{"formula": "LaRhSi2", "sg": "Cmcm, #63", "case": "-1% uniaxial strain along [010]", "xc": "r²SCAN", "density of states N(E) averaged over approximately E_F ± 0.2 eV [states/eV per atom]": 0.508, "strain-induced change in total energy [meV/atom]": 0.886, "uniaxial stress (+ tensile, − compressive) [GPa]": -1.470}
{"formula": "Y4PtAl3", "sg": "Pmm2, #25", "xc": "GGA-PBEsol", "density of states N(E) averaged over approximately E_F ± 0.2 eV [states/eV per atom]": 0.835}
{"formula": "CuAl2-type FeGe2", "case": "+1.5% uniaxial strain along [001]", "xc": "WC", "density of states N(E) averaged over approximately E_F ± 0.2 eV [states/eV per atom]": 0.499, "spin polarization near E_F [%]": -14.18, "maximum site-projected spin moment [Bohr magnetons]": 1.304, "lab value": "unstrained FeGe2 (I4/mcm): ordered moment 1 μB (for Fe, 4.2 K, approximate)"}
{"formula": "Ag2Si3", "sg": "P-3m1, #164", "xc": "GGA-PBEsol", "density of states N(E) averaged over approximately E_F ± 0.2 eV [states/eV per atom]": 0.303}
{"formula": "Nb2Co2Al", "sg": "Immm, #71", "xc": "GGA-PBEsol", "density of states N(E) averaged over approximately E_F ± 0.2 eV [states/eV per atom]": 1.033, "polycrystalline shear modulus in the Voigt-Reuss-Hill approximation [GPa]": 60.33, "Hill-averaged Young's modulus [GPa]": 164.9, "Poisson's ratio (Voigt–Reuss–Hill average)": 0.367, "longitudinal wave speed c_L in a polycrystal [km/s]": 6.055, "transverse sound velocity v_t of the polycrystalline aggregate [km/s]": 2.776}
{"formula": "Ti4W5", "sg": "I4/mmm, #139", "case": "+1.2% uniaxial strain along [100]", "xc": "r²SCAN", "density of states N(E) averaged over approximately E_F ± 0.2 eV [states/eV per atom]": 1.168, "strain-induced change in total energy [meV/atom]": 1.245, "uniaxial stress (+ tensile, − compressive) [GPa]": 2.222}
{"formula": "Ti2Sn", "sg": "P6_3/mmc, #194", "case": "+1.2% biaxial strain in the (10-10) plane", "xc": "N12", "density of states N(E) averaged over approximately E_F ± 0.2 eV [states/eV per atom]": 0.676, "strain-induced change in total energy [meV/atom]": 3.444, "average of the two in-plane principal stresses (tension taken as positive) [GPa]": 2.933}
{"formula": "Nb2Ru5", "sg": "R-3m, #166", "xc": "r²SCAN+SOC", "density of states N(E) averaged over approximately E_F ± 0.2 eV [states/eV per atom]": 1.227}
{"formula": "NbS2", "sg": "P-6m2", "case": "at 4 GPa", "xc": "rSCAN", "density of states N(E) averaged over approximately E_F ± 0.2 eV [states/eV per atom]": 0.847, "average Fermi velocity [10⁵ m/s]": 2.662}
{"formula": "MgB12", "case": "nanosheet", "xc": "LDA", "remark": "doubtful", "density of states N(E) averaged over approximately E_F ± 0.2 eV [states/eV per atom]": 0.527}
{"formula": "Sc2Rh4CdAl", "sg": "P4/mmm, #123", "case": "on the lattice of Sc2Rh4TlAl", "xc": "r²SCAN", "density of states N(E) averaged over approximately E_F ± 0.2 eV [states/eV per atom]": 0.309, "polycrystalline shear modulus in the Voigt-Reuss-Hill approximation [GPa]": 72.83, "Hill-averaged Young's modulus [GPa]": 188.7, "elastic stiffness c11 [GPa]": 250.9, "elastic stiffness c12 [GPa]": 100.6, "elastic stiffness c13 [GPa]": 110.9}
{"formula": "CoSe2", "sg": "C2/m, #12", "xc": "r²SCAN", "density of states N(E) averaged over approximately E_F ± 0.2 eV [states/eV per atom]": 0.303}
{"formula": "TiTaGaC", "sg": "P-3m1, #164", "case": "on the lattice of HfTaGaC", "xc": "LDA", "density of states N(E) averaged over approximately E_F ± 0.2 eV [states/eV per atom]": 0.341}
{"formula": "V3GeN", "sg": "Cmcm", "xc": "LDA", "density of states N(E) averaged over approximately E_F ± 0.2 eV [states/eV per atom]": 0.774}
{"formula": "Nb4Mo3Ni2", "sg": "P-3m1, #164", "xc": "LDA", "density of states N(E) averaged over approximately E_F ± 0.2 eV [states/eV per atom]": 1.140}
{"formula": "V6AgAu", "sg": "Pm-3", "xc": "r²SCAN", "density of states N(E) averaged over approximately E_F ± 0.2 eV [states/eV per atom]": 1.573}
{"formula": "MnAl6Sn2", "sg": "P-62m, #189", "xc": "WC", "density of states N(E) averaged over approximately E_F ± 0.2 eV [states/eV per atom]": 0.297, "spin polarization near E_F [%]": 1.65, "maximum site-projected spin moment [Bohr magnetons]": 0.626}
{"formula": "Ti4GaSiC2", "sg": "P-6m2", "case": "on the lattice of Ti4CdSiC2", "xc": "r²SCAN", "density of states N(E) averaged over approximately E_F ± 0.2 eV [states/eV per atom]": 0.385}
{"formula": "CsCoS2", "sg": "Immm", "xc": "r²SCAN", "density of states N(E) averaged over approximately E_F ± 0.2 eV [states/eV per atom]": 0.416, "spin polarization near E_F [%]": 58.78, "maximum site-projected spin moment [Bohr magnetons]": 2.465}
{"formula": "CoMn", "sg": "Pnma, #62", "xc": "HSE", "density of states N(E) averaged over approximately E_F ± 0.2 eV [states/eV per atom]": 0.617}
{"formula": "Ba5AuZn4", "sg": "P4/mmm", "case": "+0.75% uniaxial strain along [100]", "xc": "AM05", "density of states N(E) averaged over approximately E_F ± 0.2 eV [states/eV per atom]": 0.806}
{"formula": "Hf2NbTl", "sg": "Cmcm", "xc": "r²SCAN", "density of states N(E) averaged over approximately E_F ± 0.2 eV [states/eV per atom]": 0.841, "polycrystalline shear modulus in the Voigt-Reuss-Hill approximation [GPa]": 46.93, "Hill-averaged Young's modulus [GPa]": 124.7, "Poisson's ratio (Voigt–Reuss–Hill average)": 0.329, "longitudinal wave speed c_L in a polycrystal [km/s]": 3.755, "transverse sound velocity v_t of the polycrystalline aggregate [km/s]": 1.896}
{"formula": "Mo2CrN", "sg": "P6_3/mmc, #194", "xc": "WC", "density of states N(E) averaged over approximately E_F ± 0.2 eV [states/eV per atom]": 1.106, "spin polarization near E_F [%]": -10.16}
{"formula": "Mg2PdO3", "sg": "Immm", "case": "+4.5% shear strain between [100] and [010]", "xc": "vdW-DF", "density of states N(E) averaged over approximately E_F ± 0.2 eV [states/eV per atom]": 0.691, "strain-induced change in total energy [meV/atom]": 5.404, "shear stress σ_s [GPa]": 3.561}